DFT results

* Mg2Co2N [P4/mmm, #123]: MACE-MPA-0 (machine-learned potential) (remark: not the ground state) volume 13 Å³ per atom